formula & space group & case & theory & remark & isotropic ⁷³Ge hyperfine constant [MHz] & anisotropic ⁷³Ge hyperfine coupling constant b (A∥ = a + 2b) [MHz] \\
\hline
corundum (Al$_{2}$O$_{3}$) & - & Ge–Mg defect pair ($\mathrm{Ge_{Al}}$–$\mathrm{Mg_{Al}}$), charge +1, spin 1/2, about C1 symmetry, nucleus: Ge with 6 O at 1.86 to 1.95 Å, part of the defect, 4.0 Å from the atom with the most spin & r²SCAN on HSE06 geometries & HSE06, which gave the structure, may spread the hole too far; the isotropic part lacks core polarization & 0.05 & -0.03 \\
diamond-cubic Ge & Fd-3m & Sb–vacancy defect pair ($\mathrm{Sb_{Ge}}$–$\mathrm{V_{Ge}}$), at the measured lattice, charge -1, spin 1, about C3v symmetry, nucleus: Ge with 4 Ge at 2.45 to 2.48 Å, 4.26 Å from the atom with the most spin, mean of 6 alike & DD-PBE0 on HSE06 geometries & the ground state is unsure; probably depends on the cell's size; the isotropic part lacks core polarization & -2.37 & -0.99 \\
rutile GeO2 & P42/mnm & Fe on Ge's site, charge -1, spin 5/2, about D2h symmetry, nucleus: Ge with 6 O at 1.83 to 1.92 Å, 3.44 Å from the atom with the most spin, mean of 4 alike & DD-PBE0 on HSE06 geometries & the isotropic part lacks core polarization & -0.60 & -0.10 \\
zinc blende Si$_{0.5}$Ge$_{0.5}$ & - & Ga–H defect pair ($\mathrm{Ga_{Si}}$–$\mathrm{H_{i}}$), an ordered alloy, charge -1, spin 1/2, about Cs symmetry, nucleus: Ge with 4 Si at 2.39 to 2.40 Å, 5.8 Å from the atom with the most spin, mean of 2 alike & r²SCAN on HSE06 geometries & this charge is never the stable one; probably depends on the cell's size; the isotropic part lacks core polarization & -16.8 & -0.26 \\